Simulation summary

Q: What does HSE06 give for a (110)-oriented surface of ordered CuIn0.5Al0.5Te2 [I-4] (Te termination above CuAl, from the bulk band edges)?
A: The electron affinity is 3.8 eV.

Task: estimate the HSE06 result for the (110) surface of MgCdSi2As4 [I-4] (ending in As over CdSi, from the bulk band edges).
Answer: electron affinity 3.7 eV

Q: What does r2SCAN+rVV10 give for a (0001)-oriented surface of GeSb4Te6S [P-3m1] (Te termination above Sb and Te, from the bulk band edges)?
A: The electron affinity is 4.3 eV.

Q: What does HSE06 give for a (10-10)-oriented surface of Ba3RhC3N3 [P63/m] (N termination above Ba, from the bulk band edges)?
A: The electron affinity is 1.0 eV.